[DFT-r2SCAN] SnTa3S6 [P6_3/mcm]: g(E_F) = 0.25 per eV per atom